Simulation summary

## CoCu3 (Pm-3m, cubic), ↑↑↓↓ spin order
r²SCAN results
magnetic moment per atom: 0.00 μB per atom